Simulation summary

## monoclinic zirconium oxide in P2$_1$/c, gallium incorporated on the zirconium sublattice complexed with nitrogen incorporated on the oxygen sublattice, S = 1/2 center of charge -1 and roughly C1 symmetry, on the O site coordinated by 3 Zr at 2.09 Å on average
DD-PBE0 on HSE06 geometries results
remark: this charge is never the stable one
net spin on all the Ga atoms: -0.01 electrons
net spin on all the N atoms: 0.89 electrons
net spin on all the O atoms: 0.13 electrons
net spin on all the Zr atoms: -0.01 electrons